DFT results

r²SCAN run on monoclinic Cu3AsSe3S (Cm), (20-1) face, terminated by Cu2SeS over Cu finished: work function Φ = 5.48 eV
r²SCAN run on tetragonal Y4Ag3Au (P4/mmm), (100) face, terminated by Ag (out of Ag3Au) over 4 Y finished: work function Φ = 3.66 eV
r²SCAN run on BaMg5Ag2 (Immm), (011) surface, ending in half a plane of Ba over Mg finished: work function Φ = 2.69 eV
r²SCAN run on HfFeGa5 (P4/mmm), (112) surface, ending in 2 Ga over HfFeGa finished: work function Φ = 4.52 eV
r²SCAN run on monoclinic NiPd3Si4 (P21/m), (001) face, terminated by Si over Pd, Pd, Si, Si and Ni finished: work function Φ = 4.71 eV
r²SCAN run on Mo3Co2N (P4132), (211) surface, ending in Mo over 2 Mo finished: work function Φ = 4.01 eV
r²SCAN run on cubic Mn2Al3 (P4132), (110) face, terminated by 2 Al over Al finished: work function Φ = 4.14 eV
r²SCAN run on monoclinic perovskite BiMnO3 (C2/c), (111) face, terminated by O (out of BiO) over half a plane of O, Bi (out of BiO) and Bi finished: work function Φ = 3.84 eV